Computed values

## Al3B2As5 (space group Cm), Ge substituting for As (next to 2 Al and 2 B), 1 in 25
PET-OMat-S+D3(BJ) (machine-learned potential) results
substitution energy E$_{sub}$: 0.83 eV

## SrCaH$_{2}$B$_{5}$O$_{10}$Cl (space group P1), substitutional Al on the B site (site 5 of 5), 1 in 10
vdW-DF-cx results
remark: doubtful: it includes the strain energy of another functional's geometry
substitution energy E$_{sub}$: 0.50 eV

## Si$_{7}$CGe$_{6}$ (space group R3), substitutional Al on the Si site (site 3 of 3), 1 in 14
GGA-PBEsol results
substitution energy E$_{sub}$: 0.72 eV

## BaAu$_{2}$InBi (space group I-4m2), substitutional Cd on the In site, 1 in 5
optB88-vdW results
remark: doubtful: it includes the strain energy of another functional's geometry
substitution energy E$_{sub}$: 0.07 eV

## layered perovskite Sr2RuO4 (space group I4/mmm), Na substituting for Sr, 1 in 10
MACE-MPA-0 (machine-learned potential) results
substitution energy E$_{sub}$: 2.73 eV

## MgYZn (space group P31m), substitutional Cd on the Mg site, 1 in 9
vdW-DF3-opt2 results
remark: doubtful: it includes the strain energy of another functional's geometry
substitution energy E$_{sub}$: -0.37 eV

## MgPt5As (space group P4/mmm), Li substituting for Mg, 1 in 4
r²SCAN results
substitution energy E$_{sub}$: 1.14 eV

## Zr2Ta4C5Si (space group Pm), Nb substituting for Ta (6-fold site), 1 in 8
optB86b-vdW results
remark: doubtful: it includes the strain energy of another functional's geometry
substitution energy E$_{sub}$: 0.17 eV

## ZrPtSe$_{4}$ (space group C2/m), substitutional I on the Se site (next to 3 Pt), 1 in 24
OFR2 results
remark: doubtful: it includes the strain energy of another functional's geometry
substitution energy E$_{sub}$: 0.74 eV

## Ir3Pt (space group C2/m), Ag substituting for Pt, 1 in 9
HSE results
remark: doubtful: it includes the strain energy of another functional's geometry
substitution energy E$_{sub}$: 0.74 eV

## Ni$_{6}$CuIn$_{5}$ (space group P-6m2), substitutional Ga on the In site (site 2 of 4), 1 in 15
GGA-PBEsol results
substitution energy E$_{sub}$: -0.43 eV

## B$_{6}$As$_{5}$Sb (space group Pm), substitutional Si on the B site (site 6 of 6), 1 in 24
r²SCAN results
remark: doubtful
substitution energy E$_{sub}$: 1.89 eV